formula & symmetry & system & method & remark & result \\
\hline
CaAg3Zn2 & Cmmm & - & HSE06 & - & mean atomic volume 19.9 Å³ per atom \\
Be5Zr & P6/mmm & - & r2SCAN & - & heat of formation -0.27 eV per atom \\
RuAl2 & Fddd & -2% biaxial strain in the (001) plane & r2SCAN & - & mean atomic volume 13.3 Å³ per atom \\
AlFBrI & #160 & - & rVV10 & doubtful & reciprocal of the direction-averaged inverse hole effective mass 0.510 m0 \\
AuAg3La2Si4 & #21 & - & r2SCAN & - & mean atomic volume 19.7 Å³ per atom \\
PtRu2Nb & #12 & - & HSE03 & - & mean atomic volume 14.6 Å³ per atom \\
Ga2BaS2Te2 & #66 & - & PBEsol & - & electron effective mass 0.39 m0 \\
SrAuF5 & P-1 & on the lattice of CaAuF5 & PBEsol & - & mean nearest-neighbour distance 1.984 Å; average nearest-neighbor distance at the 6-coordinate Sr site 2.371 Å \\
W2VMo & #216 & - & LDA & - & mean atomic volume 14.6 Å³ per atom \\
TaFePbSrO6 & #216 & - & OFR2 & not the ground state & mean atomic volume 12.6 Å³ per atom \\
ordered Rb0.5K0.5Te0.5Se0.5 & #156 & - & LDA & - & mean atomic volume 36.3 Å³ per atom \\
Zr2VMo2 & R-3m & - & HISS & - & mean atomic volume 17.6 Å³ per atom \\
Ga2CaSe2Te2 & #66 & - & PET-OMAD-S (machine-learned potential) & - & bulk elastic modulus 32 GPa \\
CdPb3SSe3 & #8 & - & PBEsol & without LO-TO splitting & highest phonon wavenumber at q = 0 (without LO–TO splitting) 196 1/cm \\
Al3Au2Ba & #191 & - & rMGGAC & - & N(E) within ~0.2 eV of E_F 0.344 states/eV per atom \\
Sn2In7 & #162 & - & PET-OMat-S (machine-learned potential) & - & mean atomic volume 27.8 Å³ per atom \\
ZnAsSe2S & #2 & - & r2SCAN+D3(BJ) & doubtful & electron effective mass 0.19 m0 \\
TiCoRhCu & F-43m & - & PBEsol & - & mean atomic volume 12.5 Å³ per atom \\
tetracobalt nitride & #221 & -1.5% biaxial strain in the (111) plane & PBEsol & - & calculated bandgap energy 0.00 eV \\
LaY2AlC & P4/mmm & - & PBEsol & doubtful: the cell and its end members may not have kept one structure & ΔE_mix vs. Pm-3m Y3AlC and Pm-3m La3AlC 37.98 meV/atom \\
Pt5In & P-62m & - & r2SCAN+D3(BJ) & - & calculated bandgap energy 0.00 eV \\
ordered LiAl0.5In0.5Se2 & #82 & - & r2SCAN & - & mean atomic volume 24.7 Å³ per atom \\
P2O2Te & I4/mmm & - & HSE06 & - & mean atomic volume 13.8 Å³ per atom \\
V5Ge & #65 & at 10 GPa & r2SCAN & - & N(E) within ~0.2 eV of E_F 0.787 states/eV per atom \\